r2SCAN predicts that a (101)-oriented La₃Gd₅O₁₂ surface (I2₁2₁2₁, No. 24) (top layer O, then GdO, La₂O₂, GdO, O and GdO and, on the other side, top layer LaO₂, then Gd₂O₂) has a mean surface energy of 1.05 J/m², a filled surface states above valence top of 0.22 eV, an empty surface states below conduction bottom of 0.58 eV and a mean tensile surface stress averaged over directions of 0.4 N/m. r2SCAN gives a (001)-oriented SrCaYBiO₆ surface (P-1, No. 2) (top layer SrCaO₂, then O and, on the other side, top layer 2 O, then YBi) a mean surface energy of 1.11 J/m², a filled surface states above valence top of 0.49 eV, an empty surface states below conduction bottom of 0.76 eV and a mean tensile surface stress averaged over directions of 0.5 N/m. r2SCAN predicts that a (31-2)-oriented NiV₄S₈ surface (C2/m, No. 12) (top layer half a plane of S, then S, S and 2 V and, on the other side, top layer half a plane of S, then S and V) has a mean surface energy of 0.47 J/m² and a mean tensile surface stress averaged over directions of 0.7 N/m. r2SCAN gives a (20-1)-oriented Sc₂Si₉B₃₆C surface (Cm, No. 8) (top layer Si₃B₃C, then Si and, on the other side, top layer 2 Sc, then Si) a mean surface energy of 2.26 J/m² and a mean tensile surface stress averaged over directions of -0.6 N/m. r2SCAN predicts that a (110)-oriented HgBeS₂ surface (Pna2₁, No. 33) (top layer BeS, then BeS and, on the other side, top layer S, then Be) has a mean surface energy of 0.39 J/m² and a mean tensile surface stress averaged over directions of 0.2 N/m. r2SCAN gives a (11-20)-oriented ZnIn₂SnO₆ surface (R3, No. 146) (top layer O, then O and O and, on the other side, top layer O, then O, O and ZnIn₂Sn) a mean surface energy of 1.44 J/m², a filled surface states above valence top of 0.63 eV and a mean tensile surface stress averaged over directions of 1.9 N/m. r²SCAN+rVV10 predicts that a (001)-oriented ordered Sn₀.₇₅Ge₀.₂₅Te surface (P4/mmm, No. 123) (top layer SnTe, then SnTe and GeTe and, on the other side, top layer SnTe, then GeTe) has a mean surface energy of 0.34 J/m² and a mean tensile surface stress averaged over directions of -0.1 N/m. r2SCAN gives the (111) surface of Ca2Pd2Ge (Fdd2) (ending in CaPd over Ca and, on the other side, ending in Ca over Ge) a mean surface energy of 0.94 J/m² and a mean tensile surface stress averaged over directions of 1.3 N/m. r2SCAN predicts that a (100)-oriented BaMg₃Ge₂ surface (C2/m, No. 12) (top layer Mg, then Ge and Ba and, on the other side, top layer Mg, then Ge and BaMg) has a mean surface energy of 0.65 J/m² and a mean tensile surface stress averaged over directions of -0.1 N/m. r²SCAN+rVV10 gives a (101)-oriented Zn₃Te₂Se surface (Cc, No. 9) (top layer Zn, then ZnTe₂Se) a mean surface energy of 0.46 J/m² and a mean tensile surface stress averaged over directions of 0.4 N/m. r2SCAN predicts that a (10-11)-oriented Ba₆In₅N surface (R-3c, No. 167) (top layer In, then Ba and, on the other side, top layer Ba, then In) has a mean surface energy of 0.57 J/m² and a mean tensile surface stress averaged over directions of 0.3 N/m. r2SCAN predicts that a (110)-oriented Cu₃AsSeS₃ surface (Cm, No. 8) (top layer Se, then Cu and, on the other side, top layer Cu, then S and Cu) has a mean surface energy of 0.45 J/m² and a mean tensile surface stress averaged over directions of -0.3 N/m. r²SCAN+rVV10 predicts that a (010)-oriented C₂₄H₂₄Cl₆Cu₂N₄O₈ surface (P-1, No. 2) (top layer 2 N (out of N₂Cl), then half a plane of H, C₂H (out of C₃OH), H, C, C, H (out of HCl), C, C (out of CH), 2 H (out of CH₂), CH, C (out of CH), CH (out of CH₂) and CH and, on the other side, top layer H (out of CH₂), then H (out of CH), C (out of CH₂), H (out of CH), Cl (out of HCl), CO (out of C₃OH), half a plane of H, Cl (out of N₂Cl) and C) has a mean surface energy of 0.18 J/m² and a mean tensile surface stress averaged over directions of 0.0 N/m. r2SCAN predicts that a (101)-oriented La₅Si₃O surface (I4/mcm, No. 140) (top layer La, then SiO and, on the other side, top layer Si, then La) has a mean surface energy of 0.93 J/m² and a mean tensile surface stress averaged over directions of 0.7 N/m. r2SCAN predicts that a (001)-oriented BaPdSn₃ surface (I4mm, No. 107) (top layer Ba, then Sn and, on the other side, top layer Pd, then 2 Sn) has a mean surface energy of 0.75 J/m² and a mean tensile surface stress averaged over directions of -0.2 N/m. r2SCAN gives a (0001)-oriented Mg₂Cu₃Si surface (P6₃/mmc, No. 194) (top layer 3 Cu, then Mg and, on the other side, top layer Mg, then Si) a mean surface energy of 1.51 J/m² and a mean tensile surface stress averaged over directions of 1.2 N/m.